Computed values

Formula	Symmetry	Case	Functional	Result
IrO5Ru	#14	-	r2SCAN+U+rVV10	largest atomic moment 1.17 μB; magnetisation 0.00 T; size of the spin polarisation at Fermi level 0.00 %; lead of parallel spins over the best other order -167 meV per magnetic atom
Cs2CuNbS4	#44	-	HSE06	calculated least direct gap 3.11 eV; calculated band gap with spin-orbit coupling 2.91 eV
YPdPt6Al4	I-4m2	-	r2SCAN	volume 15 Å³ per atom
Co4FeGa3	#123	-	r2SCAN	bulk modulus 187 GPa
BiFe	#129	-	r2SCAN+rVV10	density 9.48 g/cm³; energy above competing phases 321 meV/atom; cohesive energy 3.41 eV/atom; states at Fermi level 0.44 per eV per atom
In4O14Os3Tc	#166	double counting: following, bands: r2scan, kelvin: 600	r2SCAN+DMFT at 600 K	magnetic ions' share of the states at the poorer edge of the gap by DMFT, taken as 0 if there is no gap or a wide band sets it 0.00 %
YPtTiTe5	P3	-	r2SCAN+rVV10	density 7.06 g/cm³; energy above competing phases 107 meV/atom; cohesive energy 4.36 eV/atom; states at Fermi level 0.35 per eV per atom
AlLaO5Zr	#5	-	r2SCAN	net magnetic moment 0.0 μB per atom